According to hybrid DFT (HSE06), Y₆PtCl₁₀ in P-1 has a theoretical smallest valence-to-conduction band separation at the same k-point of 1.25 eV and a theoretical band gap including spin-orbit coupling of 1.06 eV.
According to hybrid DFT (HSE06), Ba₂PbCeO₆ in P2₁/c has a theoretical smallest valence-to-conduction band separation at the same k-point of 3.70 eV.
At the hybrid DFT (HSE06) level, BaBiO₂(NO₃) in Cm shows a theoretical smallest valence-to-conduction band separation at the same k-point of 3.54 eV and a theoretical band gap including spin-orbit coupling of 3.37 eV.
According to hybrid DFT (HSE06), Ba2CuInO3Te in P4/nmm has a theoretical smallest valence-to-conduction band separation at the same k-point of 0.74 eV, a theoretical band gap including spin-orbit coupling of 0.51 eV, a density of 6.67 g/cc and an energy relative to competing phases of -16 meV/atom.